Ir2SiS3 in Pc, #7, (20-1) surface / r2SCAN+rVV10 / E_surf 1.50 J m-2
Mg8IrAu7Sn8 in F-43m, #216 / r2SCAN / bulk modulus B 82 GPa